compound & space group & method & total magnetic moment per atom [μB/atom] \\
\hline
Sc3AgN & Pm-3m & DFT-r2SCAN & 0.23 \\
C20H22MnN12O4 & P-1 & r2SCAN+rVV10 & 0.08 \\
Ti$_{4}$CoNiAs$_{2}$ & Pm, monoclinic & DFT-r2SCAN & 0.00 \\
PdF$_{5}$ & C2/c, monoclinic & r2SCAN+rVV10 & 0.17 \\
Fe$_{3}$Co$_{4}$Ge & P4/mmm, tetragonal & DFT-r2SCAN & 1.97 \\
Cr$_{4}$P$_{3}$ & Cmcm, orthorhombic & DFT-r2SCAN & 0.00 \\
NiRh4ZnAl2 & P4/mmm & DFT-r2SCAN & 0.28 \\
AlCr$_{4}$Se$_{8}$ & F$\bar{4}$3m, cubic & DFT-r2SCAN & 0.85 \\
K$_{2}$TlCrI$_{6}$ & R$\bar{3}$, rhombohedral & r2SCAN+U+rVV10 & 0.00 \\
Ni$_{15}$ZnSi$_{4}$ & P4/mmm, tetragonal & DFT-r2SCAN & 0.13 \\
AgCuF$_{3}$ & P4/mbm, tetragonal & DFT-r2SCAN & 0.20 \\
SrAg2MnS4 & I-42m & DFT-r2SCAN & 0.41 \\
Na$_{3}$UNp$_{2}$N$_{6}$ & C2/m, monoclinic & DFT-r2SCAN & 0.42 \\
ZnFeSiO$_{4}$ & Cmcm, orthorhombic & r2SCAN+U & 0.00 \\
CsNaRuBr6 & C2 & r2SCAN+rVV10 & 0.00 \\
Na$_{2}$CoPt$_{2}$O$_{6}$ & C2/m, monoclinic & r2SCAN+U & 0.27 \\
Y$_{3}$Mg$_{2}$ & P4/mmm, tetragonal & DFT-r2SCAN & 0.00 \\
Mn$_{3}$O$_{5}$(OH) & Cm, monoclinic & r2SCAN+U & 0.40 \\
FrMnF3 & Pm-3m & r2SCAN+U & 0.00 \\
TiNiPt$_{3}$ & C2/m, monoclinic & DFT-r2SCAN & 0.15 \\
CaTi$_{2}$O$_{4}$ & Pnma, orthorhombic & r2SCAN+U & 0.00 \\
lizardite-type Co$_{3}$Si$_{2}$O$_{5}$(OH)$_{4}$ & P31m, trigonal & r2SCAN+U+rVV10 & 0.00 \\
Cs$_{2}$CoBr$_{4}$ & P2$_{1}$/m, monoclinic & r2SCAN+U+rVV10 & 0.00 \\
K$_{3}$Cu$_{2}$NiBr$_{9}$ & C2/m, monoclinic & r2SCAN+U+rVV10 & 0.00 \\